Computed values

We ran r²SCAN on Mo9 Si1 in No. 83 (without spin polarization) and found that its formation enthalpy is 0.0 eV per atom.